DFT results

H-type lanthanum pyrosilicate | r2SCAN | one-dimensional rms displacement of La atoms at 0 K 0.034 angstrom | one-dimensional rms displacement of Si atoms at 0 K 0.041 angstrom | one-dimensional rms displacement of O atoms at 0 K 0.058 angstrom
Cr3RhN (Pm-3m, No. 221) | r2SCAN | one-dimensional rms displacement of Cr atoms at 0 K 0.043 angstrom | one-dimensional rms displacement of Rh atoms at 0 K 0.037 angstrom | one-dimensional rms displacement of N atoms at 0 K 0.048 angstrom
Cs2NaGaF6 (R-3m, No. 166) | r2SCAN | one-dimensional rms displacement of Cs atoms at 0 K 0.045 angstrom | one-dimensional rms displacement of Na atoms at 0 K 0.063 angstrom | one-dimensional rms displacement of Ga atoms at 0 K 0.040 angstrom | one-dimensional rms displacement of F atoms at 0 K 0.068 angstrom
MnOF (P41212) | r²SCAN+U | one-dimensional rms displacement of Mn atoms at 0 K 0.037 angstrom | one-dimensional rms displacement of O atoms at 0 K 0.056 angstrom | one-dimensional rms displacement of F atoms at 0 K 0.061 angstrom